Q: What does rev-vdW-DF2 give for the formation of CH$_{4}$* and Al* from Al(CH$_{3}$)* and H* on Pt(111)?
A: The breaking Al-C bond distance at the TS is 2.12 Å, the d(C–H) at the transition state for the incipient bond is 1.44 Å, the ν‡ (magnitude of the imaginary frequency, fixed slab) is 1167 cm^-1, the net Bader charge of the adsorbate at the transition state is 1.71 e and the zero-point energy contribution to the forward activation barrier is 0.01 eV.

Task: estimate the rev-vdW-DF2 result for the reaction Al(Me-amd)(CH3)2* → Al(Me-amd)(CH3)* + CH3* on Al-terminated Ni2Al3(10-11) (Me-amd: N,N'-dimethylacetamidinate).
Answer: breaking Al-C bond distance at the TS 3.08 Å, ν‡ (magnitude of the imaginary frequency, fixed slab) 72 cm^-1, net Bader charge of the adsorbate at the transition state -2.52 e and zero-point energy contribution to the forward activation barrier -0.03 eV